{"compound": "clean (111) facet of Cu", "system": "reaction [Cl]* + Ru(EtCp)2 → EtCp* + [Cl]Ru(EtCp) (Ru(EtCp)2 = bis(ethylcyclopentadienyl)ruthenium) at a full inhibitor layer of trichloro(propyl)silane (bound by Si(nPr)Cl3 → SiC3H7Cl2* + Cl*; 2.0 per nm²), less one molecule per cell,, slab cell with a surface area of 1.48 nm²", "method": "rev-vdW-DF2//r2SCAN+rVV10", "remark": "not checked against measurements; a lower path may exist; from a constrained structure, not a true saddle; the products lie above the transition state", "transition-state energy (relative to the separated reactants) [eV]": 1.52}
{"compound": "amorphous Al₂O₃ with 7.2 OH/nm²", "system": "reaction O-H* + SiHCl3 → O-SiCl3* + H2, slab cell with a surface area of 1.11 nm²", "method": "r2SCAN+rVV10", "remark": "this method missed its lab check on barriers; a higher saddle may lie on the way; one patch of a glass that a learned potential made; other bonds change too; the slab has a lower form", "transition-state energy (relative to the separated reactants) [eV]": -0.37}
{"compound": "amorphous Si₃N₄ with 4.3×10¹⁴ cm⁻² NH₂ and 4.3×10¹⁴ cm⁻² NH", "system": "reaction RuO4 → RuO4* (in which the surface's Si-N bond parts) at a full inhibitor layer of acetylacetone (enol) (bound by Hacac + NH2* → C5H7O2* + NH3; 3.4 per nm²), less one molecule per cell,, slab cell with a surface area of 1.16 nm²", "method": "HSE06-D3(BJ)//r2SCAN+rVV10", "remark": "not checked against measurements; from a constrained structure, not a true saddle; its edge-sharing tetrahedra may be unusually reactive; one patch of a glass that a learned potential made; other bonds change too; the slab has a lower form", "transition-state energy (relative to the separated reactants) [eV]": 2.65, "activation barrier (from the adsorbed state) [eV]": 3.14, "shift of the transition-state energy by the inhibitor (inhibited less uninhibited surface, each at its best site) [eV]": 2.10}
{"compound": "amorphous SiO₂ with 4.1 OH/nm²", "system": "reaction O-H* + HfCp(NMe2)3 → O-Hf(C5H5)(NMe2)2* + HNMe2 (HfCp(NMe2)3 = (cyclopentadienyl)tris(dimethylamido)hafnium) at a full inhibitor layer of 1,3-dimethylimidazol-2-ylidene (bound by IMe + H* → C5H9N2*; 0.7 per nm²), slab cell with a surface area of 1.45 nm²", "method": "HSE06-D3(BJ)//r2SCAN+rVV10", "remark": "not checked against measurements; an unconfirmed saddle; one patch of a glass that a learned potential made; the slab has a lower form", "transition-state energy (relative to the separated reactants) [eV]": -1.10, "shift of the transition-state energy by the inhibitor (inhibited less uninhibited surface, each at its best site) [eV]": 0.57}
{"compound": "clean (110) facet of Mo", "system": "reaction Ru(EtCp)2 → C14H17Ru* + H* (by C-H scission; Ru(EtCp)2 = bis(ethylcyclopentadienyl)ruthenium) at a full inhibitor layer of ethanol (bound by EtOH → C2H5O* + ½ H2; 5.9 per nm²), less one molecule per cell,, slab cell with a surface area of 1.54 nm²", "method": "r2SCAN+rVV10", "remark": "not checked against measurements; the reference layer relaxed to a lower form", "transition-state energy (relative to the separated reactants) [eV]": 0.50, "activation barrier (from the adsorbed state) [eV]": 1.23, "shift of the transition-state energy by the inhibitor (inhibited less uninhibited surface, each at its best site) [eV]": 3.60, "reaction energy (from the separated reactants to the adsorbed products) [eV]": -0.76}
{"compound": "organosilica glass (SiCOH) with Si:CH3 = 3:2 (model composition Si₂₇C₁₈O₄₅H₅₄)", "system": "reaction Si-O + H2 → Si-H + H-O of one molecule with one Si-O bond, one representative site, d(Si–O) = 1.64 Å, ∠Si–O–Si = 138°, attacked Si bound to 3 O + 1 C, leaving O to 2 Si", "method": "r2SCAN+rVV10", "remark": "barely checked against measurements; the glass is a bond-switching model; probably about 0.2 eV too low, to judge by coupled cluster on molecules", "transition-state energy (relative to the free gas and the empty glass) [eV]": 2.74, "activation barrier (from the molecule's lowest state beside the bond) [eV]": 2.80}
{"compound": "amorphous HfO₂ with 6.7 OH/nm²", "system": "reaction [C6H5N]H* + Ru(EtCp)2 → [C6H5N]Ru(EtCp)* + EtCpH (Ru(EtCp)2 = bis(ethylcyclopentadienyl)ruthenium) at a full inhibitor layer of aniline (bound by aniline + OH* → C6H6N* + H2O; 4.2 per nm²), less one molecule per cell,, slab cell with a surface area of 1.19 nm²", "method": "rev-vdW-DF2//r2SCAN+rVV10", "remark": "not checked against measurements; one patch of a glass that a learned potential made", "transition-state energy (relative to the separated reactants) [eV]": 2.18, "activation barrier (from the adsorbed state) [eV]": 2.87, "reaction energy (from the separated reactants to the adsorbed products) [eV]": 1.63, "reaction energy (from the separated reactants to the separated products) [eV]": 1.81}
{"compound": "pristine TiN(100)", "system": "reaction Ru(EtCp)(dmpd) → Ru(dmpd)* + EtCp* (Ru(EtCp)(dmpd) = (2,4-dimethylpentadienyl)(ethylcyclopentadienyl)ruthenium) at a full inhibitor layer of pyridine (bound by pyridine → C5H4N* + ½ H2; 4.5 per nm²), less one molecule per cell,, slab cell with a surface area of 1.78 nm²", "method": "optB88-vdW//r2SCAN+rVV10", "remark": "not checked against measurements; from a constrained structure, not a true saddle", "transition-state energy (relative to the separated reactants) [eV]": 5.42, "shift of the transition-state energy by the inhibitor (inhibited less uninhibited surface, each at its best site) [eV]": 5.23}
{"compound": "Cu₂O(100) with a bridging OH density of 5.6 nm⁻², as a model of the native oxide on Cu", "system": "reaction O-H* + RuO4 → O* and (RuO4·H)*, slab cell with a surface area of 1.43 nm²", "method": "r2SCAN+rVV10", "remark": "this method missed its lab check on barriers", "transition-state energy (relative to the separated reactants) [eV]": -1.72}
{"compound": "clean (110) facet of W", "system": "reaction Si(nBu)(OH)3 → Si(nBu)(OH)2* + OH* (Si(nBu)(OH)3 = butyltrihydroxysilane), slab cell with a surface area of 1.13 nm²", "method": "optB88-vdW//r2SCAN+rVV10", "remark": "r2SCAN+rVV10 missed its lab check on barriers", "transition-state energy (relative to the separated reactants) [eV]": -1.63}
{"compound": "amorphous TiO₂ with 4.1 OH/nm²", "system": "reaction MoCl5 → MoCl4* + Cl* at a full inhibitor layer of bis(dimethylamino)dimethylsilane (bound by SiMe2(NMe2)2 + H* → SiC4H12N* + C2H7N; 2.0 per nm²), slab cell with a surface area of 1.46 nm²", "method": "optB88-vdW//r2SCAN+rVV10", "remark": "not checked against measurements; one patch of a glass that a learned potential made", "transition-state energy (relative to the separated reactants) [eV]": -0.73, "shift of the transition-state energy by the inhibitor (inhibited less uninhibited surface, each at its best site) [eV]": 0.57}
{"compound": "clean (0001) facet of Ru", "system": "reaction HfCp(NMe2)3 → C11H22HfN3* + H* (by C-H scission; HfCp(NMe2)3 = (cyclopentadienyl)tris(dimethylamido)hafnium) at a full inhibitor layer of hexanethiol (bound by HexSH → C6H13S* + ½ H2; 5.7 per nm²), less one molecule per cell,, slab cell with a surface area of 1.57 nm²", "method": "optB88-vdW//r2SCAN+rVV10", "remark": "not checked against measurements; from a constrained structure, not a true saddle", "transition-state energy (relative to the separated reactants) [eV]": 4.11, "activation barrier (from the adsorbed state) [eV]": 5.10, "shift of the transition-state energy by the inhibitor (inhibited less uninhibited surface, each at its best site) [eV]": 6.28}
{"compound": "SiN:H (amorphous, H content 20 at.%, model Si₄₄N₆₂H₂₆)", "system": "reaction Si-H + H2 → Si-H + H2 of one molecule with one Si-H bond, for a single site chosen for its low-energy transition state, bond length 1.48 Å, the Si under attack bound to 1 H and 3 N and the departing H to 1 Si", "method": "rev-vdW-DF2 on r2SCAN+rVV10 geometries", "remark": "barely checked against measurements; the glass is a bond-switching model; other bonds change too; probably about 0.2 eV too low, to judge by coupled cluster on molecules", "transition-state energy (relative to the free gas and the empty glass) [eV]": 1.78, "activation barrier (from the molecule's lowest state beside the bond) [eV]": 1.97}